Benchmark for CaGa2 (P6/mmm)

Lattice constant c: expt.: 4.32 Å (C32) | calculated: GGA-PBEsol 3.966 Å
Lattice constant a: expt.: 4.323 Å (AlB2 type); 4.314 Å (AlB2 type) | calculated: GGA-PBEsol 4.322 Å